When a surface Ir atom (bonded to O and 9 Ir, and to Ga of the adsorbate; 1.2 Å below the adsorbate-free surface's top heavy atom; one of 2 alike) beside reacted GaCl3 (split into Cl2Ga (on Ir) and Cl (on Ir)) on Ir(111), with a quarter layer of O in fcc hollows (2×2) (coverage 0.98 per nm²) is calculated with r2SCAN ΔSCF on r2SCAN+rVV10 geometries (remark: its lab check passed, but had no case like this; other products may be lower), the Ir 4f7/2 binding energy (referenced to the Fermi level, calibrated to one measured line) is 60.65 eV, the Ir 4f7/2 relative binding energy (substrate line set to zero) is -0.16 eV, the Ir 4f7/2 initial-state shift vs. the substrate line is -0.29 eV and the final-state relaxation term in BE(Ir 4f7/2) − BE(substrate Ir 4f7/2) is 0.13 eV.